Calculated properties

Q: What does DFT-LDA give for RbNaBr2 (space group P4/mmm) (remark: doubtful: the cell and its end members may not have kept one structure)?
A: The energy of mixing ΔE$_{mix}$ (reference states: NaBr and RbBr, both in space group Fm-3m) is 82.78 meV atom⁻¹.